Calculated properties

Crystal; Space group; Functional; Mean distance from S to its 6 nearest neighbours [Å]; Mean distance from Se to its 6 nearest neighbours [Å]
Gd4O4SeS; C2/m; GGA-PBEsol; 2.918; 2.934